DFT results

amorphous Si3N4 with 4.3 NH2 and 4.3 NH per nm², carrying the product of Mo(cht)(CO)3 → Mo(cht)(CO)2* + CO, reaction Mo(cht)(CO)2* + H2 → Mo(cht)(CO)2(H2) (which leaves the surface), 1.16 nm² cell | r²SCAN+rVV10 (remark: one patch of a glass that a learned potential made; the slab has a lower form) | Bader partial charge on the reacting N atom in the transition-state structure -1.95 e | Bader partial charge on the reacting Mo atom in the transition-state structure 1.34 e
clean AlN(000-1)-2×2 with Al adatoms, reaction Ga(C2H5)3(g) → Ga(C2H5)2* + C2H5* (dissociative adsorption; Ga(C2H5)2 goes to the N rest atom and C2H5 to the Al adatom) at an adatom and the nearest rest atom (bare Al and bare N), 1.00 nm² cell | r²SCAN+rVV10 | q_Bader of the reacting N atom at the TS -2.29 e | q_Bader of the reacting Al atom at the TS 2.40 e | q_Bader of the reacting Ga atom at the TS 1.41 e | q_Bader of the reacting C atom at the TS -0.69 e
bare (110) face of tungsten, reaction Hf(NO3)4 → HfN4O12* (with its ring open) at a full inhibitor layer of bis(dimethylamino)dimethylsilane (bound by SiMe2(NMe2)2 → SiC4H12N* + C2H6N*; 1.3 per nm²), cell footprint 1.48 nm² | r²SCAN+rVV10 | Bader partial charge on the reacting N atom in the transition-state structure 0.31 e | Bader partial charge on the reacting O atom in the transition-state structure -0.82 e
GaN(0001) with co-adsorbed H on surrounding sites, reaction Al(CH3)3(g) + NH2* → NH(Al(CH3)2)* + CH4(g) (exchange with a surface group; the two bonds swap partners) at a surface Ga atom, θ_H = 0.75 ML, neighbouring Ga site occupied by H, cell area 1.05 nm² | r²SCAN+rVV10 (remark: other bonds change too; the surface rearranged as it relaxed) | q_Bader of the reacting N atom at the TS -1.63 e | q_Bader of the reacting H atom at the TS 0.33 e | q_Bader of the reacting Al atom at the TS 2.42 e | q_Bader of the reacting C atom at the TS -0.61 e
a-Al2O3 (7.2 OH/nm²), reaction [C6H6N]* + Ru(tmm)(CO)3 → [C6H6N]Ru(tmm)(CO)2* + CO (Ru(tmm)(CO)3 = tricarbonyl(trimethylenemethane)ruthenium) at a full inhibitor layer of aniline (bound by aniline + OH* → C6H6N* + H2O; 4.5 per nm²), less one molecule per cell,, cell footprint 1.11 nm² | r²SCAN+rVV10 (remark: an unconfirmed saddle; one patch of a glass that a learned potential made; the slab has a lower form) | Bader partial charge on the reacting N atom in the transition-state structure -1.52 e | Bader partial charge on the reacting Ru atom in the transition-state structure 0.83 e | Bader partial charge on the reacting C atom in the transition-state structure 1.12 e
Ag(111) at zero adsorbate coverage, etch step NF3(g) → F (on 3 Ag) + NF2 (near the surface, with no covalent bond to it) (NF3 breaking its N-F bond), simulation cell with a 1.15 nm² cross-section parallel to the surface | r²SCAN+rVV10 (remark: a structure isn't fully relaxed) | net Bader charge on the reacting N atom at the saddle point 0.79 e | net Bader charge on the reacting F atom at the saddle point -0.44 e
bare (110) face of molybdenum, reaction [C6H5N]H* + TaCl5 → [C6H5N]TaCl4* + HCl at a full inhibitor layer of aniline (bound by aniline → C6H6N* + ½ H2; 2.6 per nm²), cell footprint 1.54 nm² | r²SCAN+rVV10 | Bader partial charge on the reacting N atom in the transition-state structure -1.33 e | Bader partial charge on the reacting H atom in the transition-state structure 0.41 e | Bader partial charge on the reacting Ta atom in the transition-state structure 2.55 e | Bader partial charge on the reacting Cl atom in the transition-state structure -0.53 e